Calculated properties

Zr2CoGe2 (C2/m), at 20 GPa by r2SCAN → average volume per atom 15.1 A^3/atom